First-principles data

formula, case, theory, remark, ΔEB(Zr 3d5/2) relative to the substrate line [eV]
"fluorinated monoclinic ZrO2(-111), with 18.0 F per nm²", surface Zr atom (bonded to 3 F and 4 O; 2.7 Å below the surface's top heavy atom; one of 3 alike), HSE06 ΔSCF on r²SCAN+rVV10 geometries, "its lab check passed, but had no case like this; the surface is metastable, as it has a lower form; less sure for a transition metal in a compound", 0.78